| formula | symmetry | system | functional | remark | result |
|---|---|---|---|---|---|
| hafnium zirconium zinc oxide (Hf5ZrZn2O2) | Amm2, No. 38 | at 8 GPa | HSE06 | - | average volume per atom 16 Å3/atom |
| hafnium iron nitride (Hf2FeN) | P63/mmc, No. 194 | - | TM | - | average volume per atom 14 Å3/atom |
| HfZrSi2O8 | P-42m | - | HSE06 | - | calculated bandgap energy 4.1 eV |
| iron silicide (Fe5Si) | P-3m1, No. 164 | -0.5% biaxial strain in the (0001) plane | PBEsol | - | calculated bandgap energy 0.0 eV |
| Mg-Cd-Y-Cu compound Mg2CdY3Cu3 | Amm2, No. 38 | -0.75% biaxial strain in the (001) plane | r²SCAN+D3(BJ)-ATM | - | density of electronic states g(E) within roughly 0.2 eV on either side of the Fermi level 0.740 states/eV per atom; energy relative to the unstrained structure 0.877 meV/atom; average in-plane stress (σ_xx + σ_yy)/2 (tensile > 0) -0.851 GPa |
| Ge3Sn3Si2 | Cm | +1% biaxial strain in the (001) plane | PBEsol | - | average volume per atom 26 Å3/atom |
| V4Cr | R-3m | -3% uniaxial strain along [0001], other dimensions held | r2SCAN | - | density of electronic states g(E) within roughly 0.2 eV on either side of the Fermi level 1.355 states/eV per atom; energy relative to the unstrained structure 10.61 meV/atom; uniaxial normal stress (compression negative) -8.651 GPa |
| InLuGe2O7 | C2/m | - | HSE06+BSE | - | spectral reflectance at 589 nm 9.350 %; real refractive index (589 nm) 1.881 |
| ZrHfSe2Te2 | P2/m | - | r²SCAN+rVV10 | - | enthalpy of formation -1.3 eV atom⁻¹ |
| K2TaNbO6 | R3m | - | RS-DDH | - | calculated smallest valence-to-conduction band gap at the same k-point 3.966 eV |
| tetragonal YC2 | - | +3.6% shear strain between [100] and [001] | LDA | - | density of electronic states g(E) within roughly 0.2 eV on either side of the Fermi level 0.260 states/eV per atom; mean Fermi speed 9.204 10⁵ m/s |
| rubidium palladium platinum oxide (Rb2PdPtO4) | P1, No. 1 | - | SevenNet-0 (machine-learned potential) | - | K_0 31 GPa |
| tantalum nitride (TaN) | P63mc, No. 186 | - | r²SCAN+rVV10 | doubtful | mean Fermi speed 2.456 10⁵ m/s |
| lead mercury selenide (PbHgSe2) | P3m1, No. 156 | - | SCAN | doubtful: it includes the strain energy of another functional's geometry | enthalpy of formation -0.3 eV atom⁻¹ |
| Sr3AsClBr2 | P4/mmm | - | PBEsol | - | K_0 33 GPa |
| Sn4Pb2S3Te3 | P2/m, No. 10 | - | SevenNet-l3i5 (machine-learned potential) | - | lowest zone-centre optic mode frequency (negative when imaginary) -75.04 1/cm |